Co3ZrB2 in R-3m, no. 166, at the r2SCAN equilibrium geometry by HSE06 + Boltzmann transport with a constant mean free path (remark: the same calculation in r2SCAN missed its lab check; so anisotropic that a polycrystal's value can lie far from the mean) → apparent carrier concentration from the magnitude of the mean Hall coefficient at 295 K 3.18 ×10²² cm⁻³, Hall mobility at 295 K divided by the mean free path in nm 1.12 cm2/V·s
rutile SnO2 in P42/mnm, Al on Sn's site next to a vacancy of O, charge +2, spin 1/2, about Cs symmetry, nucleus: Sn with 6 O at 2.02 to 2.24 Å, 2.24 Å from the atom with the most spin by r²SCAN on HSE06 geometries → net spin within the atom's Voronoi cell -0.007 electrons
amorphous organosilicate dielectric (SiCOH) averaging 0.67 methyl groups per silicon atom (simulated as Si27C18O45H54), reaction Si-CH3 + H2S → Si-SH + CH4 of one molecule with one Si-CH3 bond, at one 1.84 Å Si–C linkage selected for a low-energy saddle point, target Si bonded to 3 O and 1 C, leaving C to 3 H and 1 Si, with Si–C–X angles of 109°, 112° and 112° by r²SCAN+rVV10 (remark: this method missed its lab check on reaction energies; the glass is a bond-switching model) → Gibbs free energy of reaction at 25 °C with the byproduct released to the gas phase and each gas at 1 bar -0.61 eV, Gibbs free energy of reaction at 400 °C with the byproduct released to the gas phase and each gas at 1 bar -0.56 eV, Gibbs free energy of reaction at 900 °C with the byproduct released to the gas phase and each gas at 1 bar -0.47 eV
amorphous Al2O3 bearing 7.2 OH groups per square nanometer, surface Al atom (bonded to 4 O; 2.9 Å below the adsorbate-free surface's top heavy atom) beside reacted CF2 (turned into CH2F2O (with H2O from the slab, with no bond to the surface)), θ = 0.90 nm⁻² by r²SCAN+rVV10 (remark: one small patch, and a learned potential made the glass; the surface is metastable, as it has a lower form; other products may be lower) → distance from Al to its nearest bonded O neighbour 1.74 Å, length of the longest aluminum–oxygen bond 1.82 Å
the reaction SiH3Br* → SiH2Br* + H* on Si-terminated tetragonal WSi2(112) by RPBE//rev-vdW-DF2 (remark: not checked against measurements) → reaction energy at infinite separation of the adsorbed species -1.20 eV
an extra Ru atom in amorphous Hf41Si11N48, relaxed from the largest voids, mean over sites by RPBE on r²SCAN geometries (remark: the same calculation in r2SCAN missed its lab check; a learned potential made the glass; single hops understate the barrier to diffusion) → energy barrier of the most facile single hop 1.56 eV, transition-state solution energy for the easiest hop, relative to bulk ruthenium 1.59 eV
amorphous form of Ga2O3, O atom (bonded to 3 Ga; 2.42 Å from the defect) at an O vacancy holding one H (charge +1; as H on metal; the missing O was bonded to 3 Ga; nearest metals Ga at 1.8 Å, Ga at 2.0 Å, Ga at 2.3 Å, Ga at 3.1 Å and Ga at 3.2 Å) by HSE06 on r²SCAN geometries (remark: such values missed their lab check; a learned potential made the glass) → ¹⁷O quadrupole coupling C_Q (eQV_zz/h) 4.14 MHz
N adsorbed on clean Mo(110), coverage 7.2 nm⁻², removal of one surface atom as Mo(g), 0.84 nm² supercell by rev-vdW-DF2//r²SCAN+rVV10 (remark: not checked against measurements; an upper bound) → energy cost of removal at the easiest site found, with any ligands abstracted from the surface 6.98 eV
the intermediate in the aqueous cleavage of the Ge-Si bond of GeH(GeH3)(SiH3)-SiH3 (a cluster model of SiGe) by water, 3 further explicit waters, in pure water, direct path with no adduct; at this point: with the bond broken and a new group on the center by B3LYP-D4/C-PCM → internuclear distance of the scissile Ge–Si bond to the leaving group 4.337 Å, internuclear separation R(Ge–O) of the new bond 1.924 Å, angle subtended at the central atom by the added group and the leaving group 79 °
CN on the Al/Sc-terminated (111) surface of Al3Sc by optB88-vdW//rev-vdW-DF2 (remark: the same calculation in rev-vdW-DF2 missed its lab check; the surface itself rearranges) → ΔEf (vs. CH4(g), NH3(g), H2(g)) 1.64 eV
bond-breaking step that turns adsorbed PH3 into adsorbed PH2 plus hydrogen adatom on Al/Rh-terminated RhAl(110) by r²SCAN+rVV10//rev-vdW-DF2 (remark: not checked against measurements) → reaction energy at infinite separation of the adsorbed species -0.71 eV
gas-phase reaction CoI2 + H2 → CoHI + HI by transition-state theory on r²SCAN-D4//PBE0-D3(BJ) (remark: not checked against measurements; the saddle lies below the separated products; spin-orbit coupling is treated only roughly; oxidative addition wasn't searched) → decadic logarithm of the rate per molecule (s⁻¹) at T = 200 °C with 100 Pa of the co-reactant -11.3, decadic logarithm of the rate per molecule (s⁻¹) at T = 300 °C with 100 Pa of the co-reactant -7.8, decadic logarithm of the rate per molecule (s⁻¹) at T = 400 °C with 100 Pa of the co-reactant -5.3
β-silicon nitride, defect pair of a substitutional carbon impurity at the silicon site and a substitutional aluminum impurity at the silicon site, charge 0, spin 1/2, about C1 symmetry, nucleus: N with 2 Si at 1.72 Å, with the most spin by r²SCAN on HSE06 geometries (remark: in a test radical the isotropic part was over 25% off the all-electron value) → a_iso(¹⁴N) 46.3 MHz, ¹⁴N anisotropic hyperfine constant b (A∥ = a + 2b) 35.4 MHz
two-atom system of uncharged Cu and Sn in free space, head-on approach along the lowest potential curve found, at the stated c.m. energy by scalar-relativistic PBE0 (remark: not checked against measurements) → internuclear separation at closest approach for E = 1 eV 1.873 Å, internuclear separation at closest approach for E = 3 eV 1.770 Å, internuclear separation at closest approach for E = 10 eV 1.582 Å, internuclear separation at closest approach for E = 30 eV 1.355 Å, internuclear separation at closest approach for E = 100 eV 1.101 Å, internuclear separation at closest approach for E = 300 eV 0.867 Å
ZB Al0.67Sc0.33N containing 8.33% gadolinium (cation basis), zero stress, one Al28Sc16Gd4N48 special quasirandom structure (SQS) by LDA (remark: not checked against measurements) → lattice constant a 4.567 Å
a-In–Ga–Zn–O with cation ratio In:Ga:Zn = 2:1:1, O atom (bonded to 2 In and 1 Ga; 3.55 Å from the defect) at an O vacancy holding one H (charge +1; as H on metal; the missing O was bonded to 4 In; nearest metals In at 2.0 Å, In at 2.3 Å, In at 2.5 Å, In at 2.7 Å and In at 3.6 Å) by LAK on r²SCAN geometries (remark: such values missed their lab check; a learned potential made the glass) → ¹⁷O quadrupole coupling C_Q (eQV_zz/h) 4.40 MHz